Computed values

crystal & system & functional & remark & hafnium 4f7/2 ionisation energy referred to the adsorbate-free surface's vacuum level after calibration against a single measured line [eV] \\
\hline
bare monoclinic-phase HfO$_{2}$ (001) substrate & surface Hf atom (bonded to 4 O, and to Br of the adsorbate; 0.8 Å below the adsorbate-free surface's top heavy atom) beside reacted HBr (split into Br (on Hf) and H (on O)), coverage 0.95 per nm² & PBEsol ΔSCF on r2SCAN+rVV10 geometries & its lab check passed, but had no case like this; the surface is metastable, as it has a lower form; its calibration, in a metal, may not carry over; other products may be lower; less sure for a transition metal in a compound & 21.72 \\
(101) face of alpha-cristobalite SiO$_{2}$ carrying 4.9 hydroxyls per square nanometre as single silanols & Hf atom (in C4H13HfN2O; bonded to 2 N and O, and to 2 O of the surface) of the adsorbed product of the step O-Hf(C5H5)(NMe2)2* + H2O → O-Hf(NMe2)2(OH)* + CpH (earlier: HfCp(NMe2)3 binds at O-H and loses NMe2 as HNMe2), coverage 0.61 per nm² & PBEsol ΔSCF on r2SCAN+rVV10 geometries & its lab check passed, but had no case like this; its calibration, in a metal, may not carry over; the product may have lower forms; less sure for a transition metal in a compound & 21.50 \\